Compound, Space group, Case, Functional, Result, expt.
Ir2Co3Rh, Pmm2, -, LDA, net moment 0.76 μB per atom, -
Mn6SnZn, Pm, at 8 GPa, r2SCAN, density of states within about 0.2 eV of the Fermi level 0.727 states/eV per atom; spin polarisation near the Fermi level -3.48 %; largest spin moment on one atom 3.788 μB, -
OZn, P3m1, -2.4% uniaxial strain along [11-20], r2SCAN, calculated smallest direct gap 1.112 eV, unstrained OZn (P63mc): band gap 3.2 eV (bulk)
CoInMgZr, F-43m, -, HSE06, energy of formation -0.02 eV per atom, -